DFT results

| compound | symmetry | system | theory | result |
|---|---|---|---|---|
| SnSiO4 | Cmmm | (010) surface, 6.4 Å film | HSE06@PBE | calculated E_gap 3.33 eV |
| CdZrN2 | R-3m | - | DFT (PBEsol) | calculated largest energy gap near the Fermi level 1.715 eV; calculated electronic gap between occupied and empty levels 1.715 eV |